Simulation summary

| Crystal | System | Functional | Remark | Result |
|---|---|---|---|---|
| water attack on cluster-modeled SiCN (Si(CH3)2(NH2)-NHSiH3) with Si-N bond rupture in aqueous solution | pure water, 3 explicit water molecules added, via the associative pathway | ωB97M-V/SMD//B3LYP-D4 | this method missed its lab check; the change with temperature is unreliable; rough, as its top isn't a saddle; ωB97M-V's Si-N barriers are far below those from measured etch rates | Gibbs energy barrier at 80 °C (largest rise from the reactants or any minimum reached first) 93.5 kJ/mol; log10 of the Eyring rate per bond in s⁻¹ (80 °C, in pure water) -1.0; Gibbs energy barrier at 160 °C (largest rise from the reactants or any minimum reached first) 108.3 kJ/mol; log10 of the Eyring rate per bond in s⁻¹ (160 °C, in pure water) -0.1 |
| Si–O bond cleavage in Si(OH)F2-OSiH3 (a cluster model of SiO2) by OH⁻ in aqueous solution | 1 extra explicit H2O, 1 M etchant, associative mechanism | ωB97M-V/SMD//B3LYP-D4 | this method missed its lab check; the change with temperature is unreliable; with so few waters the barrier may be far off | Gibbs energy barrier at 80 °C (largest rise from the reactants or any minimum reached first) 65.6 kJ/mol; log10 of the Eyring rate per bond in s⁻¹ (80 °C, 1 mol/L of etchant) 3.2 |
| H3PO4-induced splitting of the Si–N bond in a water-solvated silicon nitride cluster (SiF3-NHSiH3) | 1 extra explicit H2O, 1 M etchant, associative mechanism | ωB97M-V/SMD//B3LYP-D4 | this method missed its lab check; the change with temperature is unreliable; ωB97M-V's Si-N barriers are far below those from measured etch rates | Gibbs energy barrier at 80 °C (largest rise from the reactants or any minimum reached first) 49.8 kJ/mol; log10 of the Eyring rate per bond in s⁻¹ (80 °C, 1 mol/L of etchant) 5.5; Gibbs energy barrier at 160 °C (largest rise from the reactants or any minimum reached first) 53.4 kJ/mol; log10 of the Eyring rate per bond in s⁻¹ (160 °C, 1 mol/L of etchant) 6.5 |
| water attack on cluster-modeled TiO2 (Ti(OH)2F-OTi(OH)3) with Ti-O bond rupture in aqueous solution | 3 extra explicit H2O, pure water, hydrolysis reaction | ωB97M-V/SMD//B3LYP-D4 | this method missed its lab check; the change with temperature is unreliable; the metal has fewer neighbors than in many solids, so may react far more easily than its film; the metal may hold too few waters; ωB97M-V's barriers on metals are below measured ones; forms with a further bridge, which can be much lower, were left out | Gibbs energy barrier at 80 °C (largest rise from the reactants or any minimum reached first) 42.9 kJ/mol; log10 of the Eyring rate per bond in s⁻¹ (80 °C, in pure water) 6.5; Gibbs energy barrier at 160 °C (largest rise from the reactants or any minimum reached first) 51.1 kJ/mol; log10 of the Eyring rate per bond in s⁻¹ (160 °C, in pure water) 6.8 |